DFT results

According to GGA-PBEsol, randomly placed Br atoms on Ru sites in Ru (space group P63/mmc) (3.1 per 100 lattice sites) has a shortest distance from Br to the nearest Br of 2.98 Å, a shortest distance from Br to the nearest Ru of 2.44 Å and a shortest distance from Ru to the nearest Ru of 2.52 Å.